Simulation summary

compound, symmetry, system, functional, remark, result, lab value
pyrite-type palladium diselenide, -, "Mg atom occupying a Pd lattice site, 1 in 8", rev-vdW-DF2, doubtful: it includes the strain energy of another functional's geometry, substitution energy -1.37 eV, -
TaNb2Co9, -, "(0001) film, about 12 Å thick (on the ordered crystal's own axes), with Ir for the outermost Co", DFT (PBEsol), -, density of states within about 0.2 eV of the Fermi level 1.076 states/eV per atom, -
YNiGe, Pnma, "Ta substituting for Y, 1 in 8", r2SCAN+rVV10, -, density of states within about 0.4 eV of the Fermi level 0.505 states/eV per atom, -
MgZnO2, Pmma, "(100) surface plane, 10.6 Å film", HSE12, -, calculated band gap 4.43 eV, "Mg0.5Zn0.5O (alloy): band gap 4.5 eV (film, metastable solid solution)"